Relaxed structures from a DFT study of these cases:
- Mg on Ga's site with added H near the interface of amorphous Al2O3 on β-Ga2O3(-201)
- Mg on Ga's site near the interface of amorphous Al2O3 on β-Ga2O3(-201)

They can include metastable forms and reference structures, such as a clean host or a free molecule. Learned potentials proposed many of the starting structures, and made any amorphous part.

A periodic cell (Al48Ga59HMgO162), relaxed in r2SCAN:
271
Lattice="10.5862 0 0 0.3246 10.5813 0 0 0 25.3893" pbc="T T T"
Al 0.46 9.935 0.024
Ga 5.97 8.679 0.121
Ga 3.678 6.658 0.21
Ga 9.88 2.255 0.341
Ga 7.829 0.14 0.414
Ga 1.689 4.237 0.439
O 3.378 4.856 0.823
O 5.447 6.939 0.785
O 7.603 9.074 1.038
O 0.985 2.673 1.087
O 0.394 5.514 1.071
O 4.764 9.952 1.101
O 9.591 0.467 1.179
O 3.884 1.911 1.237
O 6.208 4.016 1.159
O 8.384 6.128 1.161
O 6.654 1.428 1.267
O 2.611 7.69 1.282
O 10.487 8.489 1.306
O 1.849 10.429 1.31
O 8.816 3.38 1.411
Ga 6.46 5.879 2.013
Ga 4.344 3.758 2.08
Ga 2.081 1.6 2.226
Ga 1.037 7.185 2.239
Ga 8.691 8.02 2.181
Ga 3.213 9.276 2.159
Ga 5.074 0.787 2.415
Ga 7.275 2.89 2.479
Ga 9.386 4.94 2.474
Ga 10.845 10.109 2.624
O 4.943 5.305 3.126
O 2.771 3.205 3.165
O 7.124 7.351 3.156
O 3.321 0.385 3.293
O 5.511 2.522 3.334
O 9.893 6.711 3.254
O 7.67 4.629 3.358
O 2.07 6.024 3.414
O 4.293 8.189 3.404
O 1.491 8.83 3.402
O 0.634 1.071 3.487
O 9.263 9.44 3.455
O 6.461 10.251 3.508
O 8.326 1.764 3.611
O 10.525 3.922 3.568
Ga 3.78 6.499 3.927
Ga 5.992 8.53 4.008
Ga 10.017 2.257 4.15
Ga 1.663 4.352 4.065
Ga 7.801 0.093 4.156
Ga 3.195 0.527 5.149
Ga 9.751 6.884 5.125
Ga 5.388 2.639 5.189
Ga 7.573 4.759 5.204
Ga 1.377 8.962 5.244
O 4.901 0.953 5.71
O 9.274 5.204 5.721
O 0.851 7.279 5.719
O 3.069 9.434 5.729
O 7.068 3.09 5.78
O 3.666 6.609 5.837
O 1.503 4.486 5.927
O 8.607 8.055 5.945
O 5.868 8.701 5.89
O 7.692 0.256 5.997
O 2.066 1.721 5.96
O 9.877 2.388 5.998
O 4.242 3.834 5.951
O 6.422 5.945 5.957
O 10.79 10.173 5.976
Ga 4.838 5.4 6.886
Ga 1.891 6.244 6.937
Ga 4.093 8.363 6.922
Ga 0.514 1.129 6.997
Ga 8.125 2.011 7.004
Ga 2.684 3.247 6.978
Ga 10.301 4.139 6.978
Ga 7.063 7.487 6.963
Ga 9.243 9.582 6.998
Ga 6.263 10.474 6.963
O 2.526 7.785 7.936
O 9.324 0.774 8.009
O 6.559 1.445 7.998
O 0.923 2.902 7.995
O 8.732 3.563 8.004
O 3.11 5.029 7.962
O 0.354 5.655 7.989
O 5.277 7.124 7.95
O 7.462 9.227 7.991
O 4.724 9.891 7.962
O 1.559 0.054 8.201
O 3.743 2.182 8.197
O 8.099 6.41 8.207
O 10.286 8.51 8.205
O 5.843 4.375 8.338
Ga 3.247 0.496 8.77
Ga 5.417 2.603 8.809
Ga 7.625 4.752 8.824
Ga 9.794 6.845 8.803
Ga 1.39 8.959 8.807
H 5.17 5.063 9.46
Ga 2.84 5.179 9.81
Ga 5.154 7.393 9.796
Ga 9.198 0.913 9.874
Ga 0.777 3.046 9.865
Ga 7.349 9.38 9.864
O 4.701 5.557 10.242
O 0.303 1.368 10.414
O 2.495 3.474 10.371
O 6.86 7.684 10.39
O 9.03 9.818 10.421
O 4.005 8.519 10.546
O 5.854 0.009 10.602
O 3.131 0.68 10.616
O 8.035 2.122 10.638
O 10.2 4.251 10.62
O 1.749 6.346 10.591
O 1.192 9.163 10.625
O 5.311 2.797 10.662
O 7.45 4.883 10.68
O 9.632 6.989 10.655
Ga 1.35 0.273 11.636
Ga 4.613 9.988 11.631
Ga 6.482 1.516 11.655
Ga 3.524 2.416 11.651
Ga 8.684 3.663 11.672
Ga 0.261 5.798 11.694
Ga 7.891 6.645 11.7
Mg 2.421 7.908 11.679
Ga 10.095 8.746 11.673
Ga 5.745 4.488 11.811
O 1.979 1.838 12.624
O 4.119 3.981 12.63
O 8.504 8.188 12.647
O 4.745 1.198 12.714
O 6.311 6.083 12.672
O 2.901 9.693 12.674
O 10.703 10.293 12.659
O 7.518 0.455 12.85
O 9.715 2.588 12.847
O 6.946 3.29 12.774
O 1.3 4.69 12.845
O 9.099 5.405 12.772
O 0.607 7.517 12.797
O 5.677 8.917 12.825
O 3.505 6.808 12.909
Ga 9.218 0.908 13.364
Ga 0.825 3.017 13.4
Ga 7.356 9.357 13.418
Ga 2.964 5.175 13.461
Ga 5.144 7.28 13.47
Al 2.795 9.75 14.427
Al 4.67 1.212 14.516
Al 6.902 3.369 14.576
Al 9.142 5.494 14.596
Al 0.549 7.642 14.589
O 6.296 1.754 15.016
O 4.457 10.156 14.951
O 8.556 3.874 15.092
O 0.189 5.97 15.124
O 2.16 8.243 15.139
O 1.298 0.253 15.158
O 9.085 0.989 15.2
O 0.743 2.925 15.23
O 5.672 4.531 15.208
O 2.879 5.043 15.27
O 8.014 6.678 15.312
O 5.339 7.377 15.316
O 7.265 9.493 15.261
O 3.53 2.312 15.354
O 9.985 8.759 15.405
Al 6.436 6.077 15.925
Al 1.862 1.723 16.016
Al 7.309 0.668 16.123
Al 4.063 3.898 16.1
Al 9.647 2.732 16.224
Al 5.563 9.056 16.166
Al 10.507 10.357 16.174
Al 1.357 5.154 16.445
Al 8.463 8.296 16.428
Al 2.342 8.31 16.943
O 5.651 0.122 17.078
O 0.11 1.376 17.135
O 7.971 2.257 17.076
O 10.478 4.175 17.195
O 8.723 10.2 17.244
O 1.513 6.784 17.343
O 6.751 8.073 17.338
O 3.948 9.045 17.259
O 2.645 4.165 17.434
O 6.933 5.245 17.395
O 1.043 9.453 17.455
O 2.61 1.038 17.553
O 5.094 3.513 17.667
O 9.313 7.19 17.704
Al 4.094 0.136 17.92
Al 6.973 3.402 18.099
Al 1.083 0.423 18.287
Al 8.212 5.941 18.363
Al 3.808 4.108 18.725
Al 0.333 7.423 18.686
Al 7.788 0.535 18.819
Al 10.215 4.101 18.924
O 8.462 4.253 18.995
Al 6.625 8.267 19.111
O 6.62 1.911 19.176
O 10.705 5.744 19.557
O 2.098 7.898 19.636
O 4.363 0.436 19.672
O 4.173 5.554 19.664
O 7.479 6.802 19.721
O 4.921 8.333 19.715
O 7.539 9.629 19.71
O 9.137 0.684 19.895
O 0.46 2.869 19.866
O 10.297 8.581 19.924
O 1.164 0.167 19.958
O 3.486 2.933 20.006
Al 3.606 7.168 20.113
Al 5.209 2.058 20.282
Al 1.937 3.062 20.823
Al 4.408 9.705 20.798
Al 10.524 1.27 20.9
Al 1.227 9.098 20.852
Al 9.052 9.6 20.863
O 5.813 3.713 20.976
Al 5.029 5.292 21.34
Al 0.328 5.818 21.304
Al 7.986 6.49 21.393
O 1.664 4.654 21.673
O 9.242 5.234 21.84
O 4.085 6.855 21.803
O 2.91 9.422 21.773
O 8.641 8.027 21.926
O 10.598 10.235 21.924
O 5.392 1.469 21.982
O 1.572 1.817 21.959
O 0.901 7.32 22.007
O 6.408 6.233 22.078
O 5.538 9.31 22.09
O 9.494 2.205 22.24
O 8.14 10.543 22.322
Al 6.156 0.062 22.747
Al 5.607 3.131 22.765
O 4.291 4.406 22.774
Al 5.481 7.634 22.826
Al 8.891 3.732 22.895
Al 9.259 0.64 23.212
Al 2.648 4.754 23.171
O 7.194 3.7 23.494
Al 3.101 9.403 23.559
Al 1.738 1.713 23.68
Al 0.975 7.365 23.737
Al 8.623 8.286 23.673
O 6.915 7.956 23.995
O 3.055 0.524 24.107
O 2.062 3.4 24.154
O 2.188 6.124 24.22
O 9.861 7.036 24.244
O 4.264 8.149 24.192
O 1.524 8.946 24.266
O 0.237 1.022 24.362
O 5.273 2.414 24.413
O 9.754 4.137 24.412
O 9.41 9.722 24.405
O 6.202 10.493 24.506
O 8.258 1.667 24.68
Al 4.49 0.967 25.145
Al 6.823 2.878 25.146
Al 9.579 5.65 25.295

A periodic cell (Al48Ga59HMgO162), relaxed in r2SCAN:
271
Lattice="10.5862 0 0 0.3246 10.5813 0 0 0 25.3893" pbc="T T T"
Al 0.457 9.938 0.023
Ga 5.966 8.677 0.121
Ga 3.673 6.658 0.21
Ga 9.87 2.259 0.341
Ga 7.825 0.139 0.415
Ga 1.679 4.241 0.434
O 3.369 4.856 0.824
O 5.442 6.939 0.79
O 7.596 9.076 1.046
O 0.974 2.677 1.085
O 0.386 5.519 1.073
O 4.761 9.946 1.112
O 9.588 0.468 1.179
O 3.876 1.907 1.238
O 6.194 4.008 1.164
O 8.374 6.133 1.164
O 6.645 1.42 1.275
O 2.61 7.688 1.29
O 10.485 8.491 1.311
O 1.847 10.429 1.313
O 8.799 3.383 1.409
Ga 6.45 5.878 2.021
Ga 4.332 3.752 2.078
Ga 2.071 1.6 2.22
Ga 1.03 7.184 2.24
Ga 8.683 8.019 2.186
Ga 3.208 9.273 2.165
Ga 5.069 0.781 2.416
Ga 7.258 2.889 2.484
Ga 9.367 4.944 2.477
Ga 10.841 10.108 2.625
O 4.934 5.297 3.122
O 2.757 3.204 3.16
O 7.111 7.358 3.169
O 3.314 0.383 3.299
O 5.495 2.504 3.349
O 9.879 6.715 3.259
O 7.65 4.632 3.357
O 2.062 6.026 3.415
O 4.281 8.188 3.431
O 1.49 8.833 3.409
O 0.626 1.074 3.485
O 9.259 9.437 3.456
O 6.445 10.254 3.537
O 8.321 1.758 3.598
O 10.512 3.926 3.562
Ga 3.776 6.484 3.928
Ga 5.98 8.532 4.028
Ga 7.799 0.092 4.15
Ga 10.004 2.261 4.139
Ga 1.649 4.354 4.057
Ga 3.168 0.531 5.145
Ga 9.724 6.889 5.132
Ga 5.365 2.624 5.207
Ga 7.535 4.768 5.206
Ga 1.364 8.957 5.25
O 7.061 3.074 5.75
O 9.242 5.207 5.714
O 0.829 7.277 5.723
O 4.863 0.936 5.773
O 3.657 6.595 5.837
O 3.054 9.446 5.764
O 4.212 3.843 5.912
O 1.475 4.496 5.918
O 6.386 5.974 5.935
O 8.57 8.065 5.947
O 5.816 8.739 5.933
O 7.683 0.252 5.992
O 2.043 1.728 5.951
O 9.854 2.396 5.987
O 10.768 10.173 5.959
Ga 2.657 3.282 6.949
Ga 4.844 5.363 6.942
Ga 4.056 8.263 6.853
Ga 0.469 1.15 6.965
Ga 8.095 2.032 7.022
Ga 10.267 4.145 6.979
Ga 1.86 6.23 6.96
Ga 7.039 7.478 6.985
Ga 9.232 9.584 6.994
Ga 6.3 10.479 6.954
O 2.501 7.792 7.911
O 9.298 0.775 7.999
O 6.525 1.437 7.994
O 0.912 2.908 7.987
O 8.721 3.568 8.008
O 3.103 5.034 7.961
O 0.321 5.655 7.98
O 5.266 7.139 7.968
O 7.413 9.233 8.011
O 4.615 9.904 8.108
O 1.498 0.066 8.171
O 3.73 2.224 8.155
O 5.897 4.314 8.194
O 8.085 6.409 8.202
O 10.262 8.507 8.196
Ga 3.081 0.668 8.797
Ga 5.405 2.648 8.802
Ga 7.576 4.754 8.819
Ga 9.774 6.839 8.812
Ga 1.367 8.957 8.789
H 4.676 9.397 8.971
Ga 2.962 5.159 9.85
Ga 9.216 0.917 9.871
Ga 0.783 3.073 9.862
Ga 5.223 7.209 9.87
Ga 7.379 9.356 9.904
O 0.328 1.374 10.394
O 2.511 3.452 10.368
O 4.675 5.565 10.419
O 6.915 7.654 10.409
O 4.136 8.577 10.401
O 9.067 9.812 10.413
O 5.881 0.004 10.599
O 3.125 0.689 10.623
O 8.05 2.122 10.621
O 5.302 2.774 10.649
O 10.208 4.26 10.62
O 1.783 6.328 10.558
O 1.23 9.162 10.606
O 7.469 4.886 10.671
O 9.661 6.993 10.657
Ga 1.362 0.278 11.64
Ga 6.497 1.538 11.646
Mg 2.478 7.897 11.617
Ga 4.651 9.996 11.638
Ga 3.532 2.426 11.678
Ga 8.681 3.67 11.663
Ga 5.708 4.532 11.722
Ga 0.305 5.799 11.669
Ga 7.924 6.63 11.732
Ga 10.126 8.736 11.674
O 1.986 1.829 12.639
O 2.936 9.672 12.643
O 10.723 10.295 12.649
O 4.752 1.179 12.708
O 6.939 3.293 12.734
O 4.141 3.954 12.669
O 6.35 6.065 12.704
O 8.535 8.193 12.655
O 7.532 0.455 12.833
O 9.726 2.589 12.831
O 1.325 4.691 12.835
O 9.123 5.404 12.772
O 0.64 7.517 12.782
O 5.701 8.901 12.811
O 3.521 6.83 12.915
Ga 9.23 0.911 13.351
Ga 0.833 3.026 13.393
Ga 7.375 9.359 13.412
Ga 2.991 5.182 13.451
Ga 5.175 7.264 13.471
Al 2.813 9.735 14.405
Al 4.682 1.207 14.513
Al 6.896 3.378 14.533
Al 9.152 5.489 14.594
Al 0.564 7.636 14.575
O 4.471 10.147 14.938
O 6.309 1.757 15
O 1.316 0.241 15.143
O 8.553 3.868 15.079
O 0.2 5.967 15.117
O 2.173 8.237 15.13
O 9.096 0.985 15.189
O 0.749 2.918 15.221
O 5.677 4.528 15.205
O 2.888 5.044 15.262
O 8.027 6.675 15.314
O 5.353 7.375 15.317
O 7.276 9.494 15.253
O 3.54 2.305 15.352
O 9.999 8.753 15.395
Al 6.447 6.068 15.917
Al 1.871 1.713 16.002
Al 7.321 0.67 16.11
Al 4.071 3.897 16.09
Al 9.653 2.728 16.213
Al 5.575 9.053 16.16
Al 10.518 10.351 16.162
Al 1.368 5.155 16.437
Al 8.475 8.294 16.422
Al 2.353 8.309 16.931
O 5.659 0.127 17.066
O 0.121 1.369 17.122
O 7.984 2.247 17.079
O 10.483 4.173 17.185
O 8.734 10.197 17.234
O 1.524 6.784 17.34
O 6.763 8.08 17.337
O 3.959 9.045 17.254
O 2.652 4.166 17.428
O 6.939 5.244 17.392
O 1.053 9.448 17.45
O 2.618 1.035 17.546
O 5.1 3.513 17.662
O 9.323 7.19 17.702
Al 4.103 0.137 17.912
Al 6.979 3.402 18.089
Al 1.092 0.42 18.279
Al 8.218 5.943 18.358
Al 3.814 4.108 18.718
Al 0.342 7.425 18.68
Al 7.796 0.542 18.805
Al 10.221 4.102 18.915
O 8.468 4.254 18.99
Al 6.631 8.27 19.106
O 6.624 1.914 19.173
O 10.712 5.744 19.552
O 2.102 7.898 19.639
O 4.369 0.436 19.667
O 4.178 5.552 19.663
O 7.484 6.804 19.717
O 4.927 8.332 19.714
O 7.543 9.634 19.704
O 9.138 0.687 19.892
O 0.462 2.87 19.862
O 10.301 8.582 19.92
O 1.165 0.169 19.953
O 3.491 2.934 20.003
Al 3.61 7.167 20.11
Al 5.214 2.058 20.279
Al 1.941 3.062 20.817
Al 1.23 9.1 20.846
Al 4.41 9.705 20.794
Al 10.526 1.272 20.895
Al 9.053 9.603 20.855
O 5.816 3.712 20.979
Al 5.031 5.292 21.339
Al 0.33 5.818 21.298
Al 7.988 6.491 21.388
O 1.666 4.654 21.67
O 9.243 5.236 21.839
O 4.086 6.855 21.802
O 2.911 9.425 21.772
O 8.641 8.03 21.922
O 10.598 10.238 21.922
O 5.392 1.469 21.982
O 1.573 1.819 21.956
O 0.899 7.318 22.007
O 6.41 6.234 22.075
O 5.537 9.311 22.09
O 9.493 2.207 22.241
O 8.139 10.542 22.324
Al 6.155 0.062 22.748
Al 5.607 3.131 22.764
O 4.292 4.407 22.775
Al 5.481 7.634 22.823
Al 8.89 3.736 22.894
Al 9.259 0.64 23.208
Al 2.647 4.754 23.169
O 7.193 3.702 23.497
Al 3.099 9.403 23.557
Al 1.734 1.714 23.677
Al 0.97 7.364 23.736
Al 8.62 8.29 23.668
O 6.914 7.956 23.996
O 3.051 0.524 24.108
O 2.058 3.401 24.153
O 2.184 6.124 24.221
O 9.856 7.039 24.245
O 4.263 8.148 24.194
O 1.522 8.945 24.267
O 0.233 1.023 24.361
O 5.272 2.414 24.414
O 9.749 4.14 24.415
O 9.407 9.723 24.407
O 6.195 10.491 24.508
O 8.252 1.667 24.684
Al 4.487 0.969 25.144
Al 6.821 2.881 25.147
Al 9.571 5.655 25.297

A periodic cell (Al48Ga59HMgO162), relaxed in HSE06:
271
Lattice="10.5862 0 0 0.3246 10.5813 0 0 0 25.3893" pbc="T T T"
Al 0.454 9.943 0.023
Ga 5.96 8.689 0.113
Ga 3.663 6.665 0.214
Ga 9.862 2.262 0.346
Ga 7.824 0.15 0.418
Ga 1.672 4.245 0.432
O 3.36 4.862 0.816
O 5.434 6.949 0.773
O 7.593 9.085 1.028
O 0.972 2.678 1.073
O 0.384 5.524 1.068
O 4.753 9.958 1.105
O 9.584 0.474 1.172
O 3.872 1.914 1.236
O 6.191 4.018 1.161
O 8.377 6.138 1.167
O 6.64 1.435 1.264
O 2.601 7.696 1.291
O 10.475 8.499 1.316
O 1.836 10.433 1.315
O 8.799 3.388 1.414
Ga 6.436 5.893 2.013
Ga 4.324 3.767 2.078
Ga 2.061 1.608 2.222
Ga 1.023 7.197 2.245
Ga 8.674 8.034 2.185
Ga 3.202 9.284 2.158
Ga 5.057 0.797 2.412
Ga 7.253 2.901 2.478
Ga 9.36 4.953 2.476
Ga 10.828 10.115 2.622
O 2.744 3.22 3.148
O 4.918 5.32 3.111
O 7.097 7.373 3.146
O 3.303 0.395 3.293
O 5.49 2.522 3.339
O 9.876 6.722 3.263
O 7.649 4.638 3.358
O 2.058 6.038 3.426
O 4.273 8.195 3.42
O 1.468 8.84 3.408
O 9.238 9.462 3.445
O 0.608 1.086 3.474
O 6.437 10.262 3.519
O 8.308 1.77 3.603
O 10.506 3.934 3.564
Ga 3.767 6.503 3.947
Ga 5.969 8.544 4.016
Ga 9.992 2.271 4.14
Ga 1.642 4.365 4.059
Ga 7.777 0.108 4.162
Ga 3.176 0.529 5.147
Ga 9.743 6.882 5.137
Ga 5.368 2.633 5.199
Ga 7.548 4.76 5.206
Ga 1.361 8.961 5.246
O 4.872 0.95 5.737
O 9.251 5.205 5.718
O 0.839 7.284 5.736
O 3.048 9.443 5.738
O 7.06 3.076 5.754
O 4.22 3.843 5.929
O 1.486 4.496 5.923
O 6.402 5.958 5.939
O 3.661 6.616 5.858
O 8.59 8.055 5.949
O 5.837 8.712 5.909
O 7.664 0.253 6.003
O 2.053 1.723 5.963
O 9.859 2.391 5.989
O 10.773 10.168 5.981
Ga 4.845 5.375 6.928
Ga 4.075 8.344 6.908
Ga 0.48 1.148 6.969
Ga 8.087 2.019 7.018
Ga 2.662 3.276 6.956
Ga 10.278 4.145 6.98
Ga 1.882 6.247 6.968
Ga 7.047 7.481 6.954
Ga 9.211 9.592 6.987
Ga 6.228 10.474 7.001
O 2.506 7.816 7.946
O 9.296 0.778 8.003
O 6.518 1.445 8.006
O 0.91 2.916 7.987
O 8.722 3.565 7.999
O 3.103 5.043 7.974
O 0.323 5.67 7.976
O 5.279 7.114 7.961
O 7.422 9.229 8.007
O 4.648 9.88 8.023
O 1.513 0.084 8.192
O 3.725 2.228 8.182
O 5.893 4.328 8.214
O 8.074 6.412 8.215
O 10.239 8.516 8.206
Ga 3.186 0.584 8.732
Ga 5.399 2.66 8.803
Ga 7.586 4.745 8.81
Ga 9.767 6.842 8.806
Ga 1.332 8.986 8.768
H 4.056 8.952 9.606
Ga 5.321 7.1 9.813
Ga 9.21 0.904 9.867
Ga 0.791 3.049 9.855
Ga 2.958 5.151 9.854
Ga 7.356 9.362 9.882
O 0.317 1.363 10.395
O 2.509 3.445 10.375
O 4.672 5.544 10.443
O 6.923 7.659 10.429
O 4.151 8.463 10.44
O 9.045 9.808 10.419
O 3.147 0.621 10.598
O 8.056 2.11 10.636
O 10.219 4.233 10.633
O 1.789 6.302 10.599
O 1.242 9.142 10.603
O 5.304 2.755 10.662
O 7.475 4.875 10.672
O 9.667 6.98 10.662
O 6.202 10.565 10.652
Ga 1.365 0.261 11.608
Ga 6.514 1.533 11.65
Ga 3.532 2.425 11.663
Ga 8.688 3.655 11.665
Ga 5.713 4.512 11.741
Ga 0.297 5.77 11.672
Ga 7.934 6.617 11.742
Mg 2.406 7.861 11.692
Ga 10.11 8.73 11.672
Ga 4.665 10.068 11.734
O 1.988 1.811 12.609
O 2.945 9.654 12.647
O 10.724 10.287 12.633
O 4.743 1.183 12.736
O 6.941 3.285 12.746
O 4.137 3.943 12.672
O 6.35 6.059 12.701
O 8.528 8.186 12.659
O 9.725 2.575 12.84
O 9.127 5.395 12.779
O 0.626 7.515 12.799
O 5.693 8.886 12.817
O 7.531 0.449 12.852
O 1.32 4.673 12.853
O 3.524 6.815 12.932
Ga 9.235 0.896 13.355
Ga 0.837 2.999 13.388
Ga 7.371 9.351 13.417
Ga 2.986 5.164 13.458
Ga 5.177 7.247 13.483
Al 2.809 9.731 14.412
Al 4.681 1.209 14.546
Al 6.901 3.374 14.546
Al 9.158 5.483 14.602
Al 0.554 7.636 14.592
O 4.467 10.144 14.937
O 6.309 1.756 15.011
O 1.315 0.234 15.143
O 8.557 3.865 15.082
O 0.201 5.967 15.127
O 2.165 8.238 15.136
O 9.097 0.974 15.192
O 0.747 2.894 15.215
O 5.683 4.524 15.217
O 2.887 5.032 15.268
O 8.034 6.667 15.321
O 5.366 7.369 15.323
O 7.273 9.489 15.257
O 3.537 2.302 15.375
O 9.993 8.752 15.41
Al 6.456 6.062 15.924
Al 1.863 1.701 16.01
Al 7.323 0.668 16.117
Al 4.067 3.897 16.111
Al 9.659 2.723 16.213
Al 5.579 9.049 16.168
Al 10.513 10.349 16.172
Al 1.378 5.16 16.449
Al 8.471 8.293 16.435
Al 2.345 8.315 16.938
O 5.648 0.122 17.06
O 0.121 1.364 17.122
O 7.986 2.251 17.072
O 10.503 4.163 17.184
O 3.955 9.041 17.25
O 8.726 10.202 17.241
O 1.518 6.791 17.344
O 6.765 8.081 17.344
O 2.669 4.189 17.441
O 6.94 5.247 17.4
O 2.611 1.024 17.548
O 1.048 9.452 17.452
O 5.104 3.522 17.675
O 9.319 7.191 17.712
Al 4.098 0.129 17.913
Al 6.985 3.403 18.087
Al 1.086 0.419 18.285
Al 8.215 5.947 18.366
Al 3.824 4.119 18.735
Al 0.34 7.423 18.69
Al 7.793 0.539 18.817
Al 10.224 4.105 18.912
O 8.474 4.257 18.977
Al 6.633 8.271 19.114
O 6.626 1.916 19.169
O 10.706 5.745 19.556
O 2.104 7.902 19.638
O 4.367 0.44 19.663
O 4.177 5.563 19.675
O 7.482 6.804 19.724
O 4.926 8.341 19.712
O 7.547 9.633 19.708
O 9.135 0.686 19.898
O 0.458 2.874 19.863
O 10.305 8.585 19.923
O 1.159 0.174 19.956
O 3.485 2.939 20.005
Al 3.611 7.177 20.12
Al 5.215 2.064 20.278
Al 1.934 3.066 20.819
Al 1.23 9.105 20.844
Al 4.41 9.712 20.793
Al 10.52 1.275 20.903
Al 9.058 9.605 20.862
O 5.805 3.717 20.979
Al 5.026 5.298 21.348
Al 0.32 5.817 21.303
Al 7.984 6.495 21.396
O 1.66 4.657 21.669
O 9.234 5.235 21.839
O 4.09 6.864 21.805
O 2.911 9.428 21.766
O 8.644 8.03 21.921
O 10.595 10.24 21.921
O 5.4 1.472 21.975
O 1.561 1.826 21.956
O 0.896 7.314 22.007
O 6.405 6.241 22.078
O 5.535 9.32 22.085
O 9.485 2.208 22.244
O 8.139 10.535 22.332
Al 6.154 0.067 22.749
Al 5.599 3.133 22.762
O 4.282 4.41 22.771
Al 5.479 7.647 22.822
Al 8.88 3.735 22.902
Al 9.258 0.643 23.212
Al 2.64 4.761 23.167
O 7.183 3.696 23.496
Al 3.096 9.411 23.554
Al 1.724 1.722 23.677
Al 0.967 7.371 23.734
Al 8.618 8.304 23.663
O 6.911 7.973 23.986
O 3.041 0.533 24.102
O 2.044 3.412 24.147
O 2.185 6.133 24.215
O 9.853 7.048 24.242
O 4.26 8.162 24.186
O 1.52 8.95 24.264
O 0.227 1.029 24.36
O 5.262 2.416 24.408
O 9.732 4.153 24.416
O 9.409 9.73 24.405
O 6.182 10.499 24.502
O 8.249 1.672 24.684
Al 4.478 0.973 25.143
Al 6.808 2.877 25.148
Al 9.569 5.665 25.298
